Simulation summary

HfBi₂BaO₆ (R3, rhombohedral), +2.25% shear, axes [0001] and [11̄00] by PET-MAD-S 1.6 (machine-learned potential) → energy relative to the unstrained cell 0.427 meV/atom, shear stress 0.418 GPa
CdMnMg₂SeTe₃ (Pm, monoclinic), using the Mg₂CdHgSeTe₃ cell parameters by r2SCAN meta-GGA → mean electron effective mass 0.17 m_e
Zn₂SrRb₂S₄ (C2/m, monoclinic) by DFT (PBEsol) → lowest optical phonon at the zone centre (negative if imaginary) 52.77 cm⁻¹, mean electronic relative permittivity 4.468, long-wavelength refractive index (mean over directions) 2.114
Cu₂MgSiSSe₃ (Cm, monoclinic), ordering with Cm symmetry, 67% of pairs unlike by r2SCAN+D4 → volume 20.8 Å³/atom